We ran r²SCAN on an O atom (bonded to 1 In and 2 Ga; 2.17 Å from the defect) at interstitial H (charge -1; as a hydroxyl; nearest metals In at 2.7 Å, In at 2.8 Å, In at 2.8 Å, Ga at 2.8 Å and Ga at 2.9 Å) in underdense amorphous InGaZnO4 of density 4.75 g/cm³ (remark: not checked against measurements; a learned potential made the glass; it may ionize in a larger cell; metals trap two of the electrons, and in HSE06 such forms are almost never as stable as charge +1; includes a lasting rearrangement of the glass; without the cell's charged background, about 0.2 eV higher per unit of positive charge; with the core hole its sign may differ) and found that its initial-state O 1s binding-energy shift (relative to its element's mean in the defect-free film) is 0.43 eV and its initial-state O 1s binding-energy shift (relative to the same atom without the defect) is -0.03 eV.